Calculated properties

crystal  space group  case  theory  remark  result
Zr2Pd9Ag  P4/mmm  Zn substituting for Pd (site 3 of 4), 1 in 18  PBEsol  -  unit-cell parameter a 3.990 Å; unit-cell edge length c 11.66 Å; ⟨dNN⟩ (dopant site, 12-fold coordination) 2.762 Å; per-atom volume change ΔV/V0 -0.043 %
BaSr₂ZnF₈  #10  V_F⁰ center (4-fold site), supercell of 36 atoms  HSEsol  -  calculated widest band gap in the vicinity of the Fermi level 4.773 eV; calculated energy gap between occupied and unoccupied states 1.590 eV; net spin magnetisation per cell 1 μB; max. atomic spin moment ms 0.249 μB
Sr₂CuNi₃P₄  #115  V_P⁰ center (site 1 of 3), 30-atom simulation cell, with respect to the elemental phases  r2SCAN  -  energy of formation 1.16 eV
nevskite (BiSe)  #164  Si_Bi center (site 2 of 3), 5.56% Si substitution  r²SCANh  doubtful: a missing or small moment may come from starting with too little spin, or none  net spin magnetisation per cell 0.000 μB; max. atomic spin moment ms 0.000 μB
HfFe4Pd  F-43m  neutral Pd-on-Hf antisite, 24-atom cell  MVS  -  density of electronic states g(E) within roughly 0.4 eV on either side of the Fermi level 0.682 states/eV per atom; spin polarization ratio near the Fermi energy -56.16 %; net spin magnetisation per cell 41.84 μB; max. atomic spin moment ms 2.769 μB
InSnSb  #160  (112̄0) facet, 6.3 Å thick  HSE06  -  density of electronic states g(E) within roughly 0.2 eV on either side of the Fermi level 0.123 states/eV per atom
Ti₂In₅  #127  Zr_Ti center, on 1 of 8 sublattice sites  PET-MAD-S 1.6 (machine-learned potential)  -  substitution energy -0.40 eV
Sr2SnO4  Pbam  neutral Sr interstitial, 28-atom cell  HSE06  -  calculated energy gap between occupied and unoccupied states 0.984 eV
Au₄GeSb₃  #221  -  PBEsol  -  calculated E_gap 0.00 eV
Na2CrMoO4  P2/m  Sb substituting for Mo, 1 in 4  r2SCAN  doubtful  max. atomic spin moment ms 2.619 μB
tetragonal BaTiO3  P4mm  neutral Ti vacancy, 40-atom cell  vdW-DF  -  net spin magnetisation per cell 3.997 μB; max. atomic spin moment ms 0.515 μB
RuPdGaAl  #47  -  HSE06  -  density of electronic states g(E) within roughly 0.4 eV on either side of the Fermi level 0.199 states/eV per atom
LiC2HO2  P-1  -  r2SCAN  -  calculated E_gap 3.55 eV
Ru₄Ir₄Ni  #139  (0 0 1) facet, 7.5 Å thick  r2SCAN  -  density of electronic states g(E) within roughly 0.2 eV on either side of the Fermi level 1.155 states/eV per atom
InGa₂Sn  #129  (1 0 0) facet, 4.9 Å thick  HSE06  doubtful: it includes the strain energy of another functional's geometry  surface energy 0.36 J m⁻²
YLuS₃  #63  -  PBEsol  -  volume per atom 21.2 Å³ per atom
In₄Ga₂As₅Sb  #1  V_In⁰ center (site 1 of 4), 24-atom simulation cell, with respect to the elemental phases  LDA  doubtful: it includes the strain energy of another functional's geometry  energy of formation 3.35 eV
RhIn₆  #123  V_In⁰ center (site 1 of 3), supercell of 28 atoms  HSE06  -  density of electronic states g(E) within roughly 0.4 eV on either side of the Fermi level 0.402 states/eV per atom
In5P4Sb  -  (010) film, about 11 Å thick ({110} on the underlying cubic axes), with As for the outermost P  LDA  -  valence band maximum below the vacuum level 4.71 eV
Zr2Ni2GaSb  I-42d  (110) surface, 10.5 Å film  PBEsol  -  surface energy 2.02 J m⁻²
YSc₂In₂N₅  #139  -  HSE06  -  calculated direct band gap 1.718 eV
MgLaSi₂  #141  Gd_La center, on 1 of 8 sublattice sites  PBEsol  -  density of electronic states g(E) within roughly 0.4 eV on either side of the Fermi level 0.338 states/eV per atom; spin polarization ratio near the Fermi energy -19.70 %; net spin magnetisation per cell 6.934 μB; max. atomic spin moment ms 6.971 μB
MgHgS2  Cm  (010) surface, 4.1 Å film  sX-LDA  -  calculated E_gap 2.85 eV
Cu₈Se  #139  (1 0 0) facet, 11.7 Å thick  r2SCAN  doubtful  density of electronic states g(E) within roughly 0.2 eV on either side of the Fermi level 0.268 states/eV per atom